Calculated properties

PET-MAD-S 1.6 (machine-learned potential) predicts that rock-salt barium oxide has an orientation-averaged phonon thermal conductivity at 300 K of 3.324 W/(m K) and a mean κ_lat of the monoisotopic crystal at T = 300 K of 3.328 W/(m K). When it is measured, the thermal conductivity is 3 W/(m K) (ceramic, 298 K).
PET-OMAD-S (machine-learned potential) gives Cd2MgS3 [P3m1] (biaxial ε_∥ = +2.4%, (0001) plane) an orientation-averaged phonon thermal conductivity at 300 K of 10.46 W/(m K), a κ_lat ⊥ c at 300 K of 12.01 W/(m K), a lattice thermal conductivity parallel to c (300 K) of 7.383 W/(m K) and a mean κ_lat of the monoisotopic crystal at T = 300 K of 10.79 W/(m K).
r²SCAN gives C2CdMgN4 [R-3m] (periodic 2/2 multilayer) an orientation-averaged phonon thermal conductivity at 300 K of 6.023 W/(m K), a κ_lat ⊥ c at 300 K of 6.771 W/(m K), a lattice thermal conductivity parallel to c (300 K) of 4.528 W/(m K) and a mean κ_lat of the monoisotopic crystal at T = 300 K of 6.084 W/(m K).
PET-OMat-S+D3(BJ) (machine-learned potential) predicts that Zn8S3Se5 [R3m] has an orientation-averaged phonon thermal conductivity at 300 K of 12.49 W/(m K), a κ_lat ⊥ c at 300 K of 13.17 W/(m K), a lattice thermal conductivity parallel to c (300 K) of 11.14 W/(m K) and a mean κ_lat of the monoisotopic crystal at T = 300 K of 12.96 W/(m K).